HSE06 hybrid DFT run on As vacancy near the interface of pseudomorphic In₀.₅Ga₀.₅P on GaAs(001), 2.1 Å deep in GaAs, measured from interface 1, 4-fold coordinated by Ga (remark: one site in one model) finished: total spin moment in charge state -2 = 1 μ_B, R_min(Ga-Ga) across the vacancy (charge -2) = 2.51 angstrom, peak single-atom spin from Hirshfeld population analysis, on Ga, in the -2 charge state = 0.19 μ_B
HSE06 hybrid DFT run on As dangling bond (backed by one As, one Ga and one In) with added Cl near the interface of Al₂O₃ on As-terminated In₀.₅Ga₀.₅As(001), in In₀.₅Ga₀.₅As, 1.3 Å from the lower As-terminated In₀.₅Ga₀.₅As(001)/Al₂O₃ interface (no. 2) (remark: one site in one model; the passivant also bonds to other atoms) finished: total spin moment in charge state +1 = 1 μ_B, nearest-neighbour distance of the Cl atom (Cl–As), q = +1 = 2.356 angstrom, q_IAO(Cl), charge state +1 = -0.19 e, peak single-atom spin from Hirshfeld population analysis, on As, in the +1 charge state = 0.73 μ_B